{"compound": "diamond-cubic Ge", "space_group": "Fd-3m", "system": "N on Ge's site next to Sn on Ge's site, net spin 1 μB at charge 0 and 0 μB at charge -1", "method": "HISS + one-dimensional multiphonon theory with HSE06 coupling", "remark": "one vibration describes it poorly; from an extrapolated curve; such values missed their lab check badly, and real capture can be far faster", "direct multiphonon capture cross-section at 300 K (hole capture at charge -1) [cm²]": 2.7e-14}